Computed values

Crystal  Theory  Energy from the start [eV]
Si(001) surface with 1 Si removed and 1 Ge and 3 O introduced (configuration 127378)  r²SCAN  -5.09